Q: What does SevenNet-0 (machine-learned potential) give for AuIn (P6_3/mmc)?
A: The volume is 23.5 Å³ per atom.